DFT results

HISS predicts that an O vacancy near the interface of SiO2 on the polar faces of Al0.25Ga0.75N (1.1 Å into the amorphous SiO2 from interface 2, the N face, (000-1), of Al0.25Ga0.75N against SiO2, total charge 0, reaction: Si-Si + H2O → Si-OH + H-Si) (remark: one path at one site in one model; the bonds that change differ from those named; an end point may not be fully relaxed; the reactants have a lower arrangement; not checked against measurements) has an energy of the initial state with respect to the neutral site plus free H2O of -0.23 eV.